Calculated properties

We ran harmonic transition-state theory on optB88-vdW//rev-vdW-DF2 on the reaction CCHC* → CHC* + C* on Ru(0001) precovered with 3.9 CN per nm² (A = 1.02 nm²) (remark: the same calculation in rev-vdW-DF2 missed its lab check on clean surfaces' barriers; the layer rearranges into a higher form than its reference, and a lower one may exist) and found that its log10 of the rate constant of the forward reaction in s⁻¹ at 200 °C is 1.8, its log10 of the rate constant of the forward reaction in s⁻¹ at 300 °C is 3.9 and its log10 of the rate constant of the forward reaction in s⁻¹ at 400 °C is 5.3.